transition-state theory on r2SCAN+rVV10 gives the reaction Ru(C6H6)(chd·H)* + H2 → Ru(chd·H)(H2)* + C6H6 (with the co-reactant's H-H bond parted) on amorphous Si3N4 with 4.3 NH2 and 4.3 NH per nm², carrying the product of N-H* + Ru(C6H6)(chd) → N-Ru(C6H6)(chd·H)* (1.16 nm² supercell, gas pressure 10 Pa) (remark: not checked against measurements; its edge-sharing tetrahedra may be unusually reactive; one patch of a glass that a learned potential made; the precursor's own reaction is doubtful; the slab has a lower form) an Arrhenius activation energy for desorption of the gaseous product at 250 °C of 0.88 eV, a log10 of the pre-exponential factor for product desorption in s⁻¹ at 250 °C of 16.3 and a log10 k_des (k_des in s⁻¹) for the gaseous product at 250 °C of 7.8.
RPBE ΔSCF on r2SCAN+rVV10 geometries predicts that a Cl atom (bonded to 3 Co of the surface; one of 2 alike) of reacted AlCl3 (split into AlCl (on Co) and 2 × Cl (on Co)) on clean Co(0001) surface (adsorbed at a surface density of 1.19 × 10¹⁴ per cm²) (remark: not checked against measurements; other products may be lower) has a BE(Cl 2p3/2) + Φ(adsorbate-free surface) − BE(Cl 2p3/2, Cl bonded to Al in AlCl3 gas) of -2.89 eV.
r2SCAN+rVV10 gives Sr-site-substituted SrTiO3 in the perovskite structure (4 Ca per 8 f.u.) (one quasi-random cell, (001) film clamped to the lattice of LaNiO3, space group Pm) (remark: not checked against measurements; for one orientation of the dopants) an average in-plane stress σ_avg (> 0 for tension) of -4.5 GPa and a biaxial misfit strain (+ tensile, − compressive) of -1.60 %.
r2SCAN + spin-orbit coupling predicts that LaMg3 in Fm-3m (r2SCAN structure) has an average carrier speed at the Fermi level of 6.12 ×10⁵ m/s.
DD-r2SCAN gives Re on Ga's site in zinc-blende GaAs in F-43m (net spin 1 μB at charge +1 and 0 μB at charge 0) a ΔQ (+1/0) of 1.01 amu^½ Å and a maximum ionic displacement between the +1 and 0 charge states of 0.04 Å.
PBE0-D3(BJ)/SMD//B3LYP-D4 with no outer waters and a literature proton hydration energy predicts that the reaction [NbOCl(OH)3(H2O)]⁻(aq) ⇌ [NbOCl(OH)4]²⁻(aq) + H⁺(aq) (remark: the same calculation in ωB97M-V/SMD missed its lab check; the method's mean absolute error on like measurements is 4.1 log units) has a pKa (25 °C) of 11.2.
r2SCAN+rVV10 gives the band of the Hf-F stretch of F bonded to three Hf (mixed with the skeletal bend at Hf bonded to five F and four O; skeletal bend at Hf bonded to four F and three O; 5 modes per cell) on fluorinated monoclinic HfO2(-111), with 18.3 F per nm² (1.3 nm² cell) a mean bond length ⟨r⟩ of the stretching bonds of 2.205 Å and a Cartesian interatomic force constant along the bond of 3.2 eV/Å².
PBE0-D3(BJ)//ωB97X-D3(BJ) predicts that the gas-phase ion-pair formation e⁻ + Sn(CH2tBu)Cl3 → Sn(CH2tBu)Cl2⁺ + Cl⁻ + e⁻ (remark: not checked against measurements) has a thermodynamic energy threshold E_thr at 0 K of 7.51 eV.
ωB97M-V//r2SCAN+rVV10 predicts that the etch step (*Ge)2(*SiH)SiH + F2(g) → (*Ge)(*SiH)SiHF + *GeF (F2 breaking the Si-Ge back bond; Ge in place of two of the site's Si neighbours) on dimer-reconstructed Si(100)-(2×1) surface with each dimer atom capped by one H (simulation cell with a 1.18 nm² cross-section parallel to the surface) (remark: not checked against measurements) has a reaction energy relative to the separated reactants of -6.33 eV.
HISS + transition-state theory with a kT/h prefactor gives a-Al2O3/a-InGaZnO4 interface with a nearby oxygen vacancy (6.4 Å into the amorphous InGaZnO4 from interface 1, total charge 0, reaction: the O vacancy + H2 → 2 H on its cations) (remark: one path at one site in one model; an end point may not be fully relaxed; more than one step, with one saddle converged; not checked against measurements) a decadic logarithm of the forward rate constant in 1/s, corrected for zero-point energy, at 125 °C of -7.7, a decadic logarithm of the forward rate constant in 1/s, corrected for zero-point energy, at 400 °C of 1.0, a zero-point-corrected log10 of the reverse reaction rate in s⁻¹ at 125 °C of -3.2 and a zero-point-corrected log10 of the reverse reaction rate in s⁻¹ at 400 °C of 3.6.
ωB97M-V without VV10//ωB97X-D3(BJ) gives gaseous SeH(NEtMe) (name: (ethylmethylamido)hydridoselenium) an electric dipole moment of 1.33 D.
PBEsol on rescaled r2SCAN geometries predicts that an isolated [0001] nanowire with a diameter of 0.73 nm, made of hexagonal osmium in P63/mmc (13 atoms/cell) (remark: this method missed its lab check on elements' work functions) has an electron work function of 4.78 eV.